Computed values

Formula & Space group & Case & Theory & Adsorption energy of O by HSE06 [eV] \\
\hline
TaAg6Al2 & I4/mmm & (001) surface & the study of adsorption in HSE06 (starting from r2SCAN's structures) & 1.46 \\
Ta4GeC2Sb2 & P-6m2 & (0001) slab & the study of adsorption in HSE06 (starting from r2SCAN's structures) & 1.57 \\